1. BaZnSn (P6₃/mmc): PBEsol with spin–orbit coupling electron phonon coupling lambda 0.17, three lowest branches share of lambda 32 %, superconducting temperature 0.00 K, superconducting temperature anisotropic 0.00 K, Sommerfeld coefficient with phonon enhancement 1.7 mJ/(K² mol of formula units), states of both spins at Fermi level 0.21 per eV per atom
2. Sr3ZnGe2O8 (P-3m1): DFT (r2SCAN) (remark: has imaginary modes) electronic permittivity 3.45, refractive index 1.86, birefringence 0.064, reflectance below the gap 0.090, electronic polarisability 20.5 Å³ per formula unit, highest polar longitudinal frequency 926 cm-1